Simulation summary

According to r2SCAN+rVV10, a slab model of the monoclinic HfO2 (111) surface (P21/c, free-standing, 5 cation layers) (H2O adsorbed on both faces, 1 per 49 Å² on each) (remark: not checked against measurements) has an average bond length in cation layer 1 from the surface (averaged over both surfaces) of 2.111 Å, an average bond length in cation layer 2 from the surface (averaged over both surfaces) of 2.120 Å and an average bond length in cation layer 3 from the surface (averaged over both surfaces) of 2.123 Å.

At the r2SCAN+rVV10 level, a free-standing (101) film of 2 cation layers cut from tetragonal (P42/nmc) ZrO2 (indexed on a 3.6 × 3.6 × 5.2 Å cell, with 4 H2O taken up on each face per 45 Å² cell) (remark: not checked against measurements) shows an average bond length in cation layer 1 from the surface (averaged over both surfaces) of 2.125 Å.

According to r2SCAN+rVV10, a slab model of the monoclinic Hf0.5Zr0.5O2 (011) surface (P21/c, free-standing, 8 cation layers) (alternating Hf and Zr planes, 3 O replaced by NH per 38 Å² cell on each surface) (remark: not checked against measurements; sensitive to the arrangement of H) has a layer-averaged bond length for cation layer 1 (layer 1 at the face with the higher vacuum level) of 2.097 Å, a layer-averaged bond length for cation layer 2 (layer 1 at the face with the higher vacuum level) of 2.154 Å, a layer-averaged bond length for cation layer 3 (layer 1 at the face with the higher vacuum level) of 2.137 Å, a layer-averaged bond length for cation layer 4 (layer 1 at the face with the higher vacuum level) of 2.132 Å, a layer-averaged bond length for cation layer 5 (layer 1 at the face with the higher vacuum level) of 2.132 Å and a layer-averaged bond length for cation layer 6 (layer 1 at the face with the higher vacuum level) of 2.136 Å.